DFT results

Formula; Space group; Theory; Volume [Å³ per atom]
brannerite PuTi2O6; -; DFT-r2SCAN; 12
Ca8PdGa2; C2/m, no. 12; DFT-r2SCAN; 30
CaPt2Ge3; C2/m; DFT-r2SCAN; 19
La8PtP3Te4; R-3m, no. 166; r²SCAN+rVV10; 31